| formula | system | functional | spin density summed over the first reactant's atoms |
|---|---|---|---|
| the transition state of the gas-phase silylation ReCl5 + SiH4 → Re(SiH3)Cl4 + HCl | triplet path | ωB97X-D3(BJ) | 1.98 |
| transition state of the gas-phase abstraction Pt(CH3)2(cod) + O → Pt(CH2)(CH3)(cod) + OH | triplet path; cod: 1,5-cyclooctadiene | ωB97X-D3(BJ) | 0.98 |
| reactant complex of the gas-phase abstraction Hf(N(CH3)2)3Cp + H → Hf(CH3NCH2)(N(CH3)2)2Cp + H2 | spin doublet | ωB97X-D3(BJ) | 0.76 |
| intermediate species in the vapor-phase ligand exchange of IrCl3 with AlI3 producing IrCl2I and AlClI2 | on the triplet surface, with both reactant-side and product-side bonds | ωB97X-D3(BJ) | 1.66 |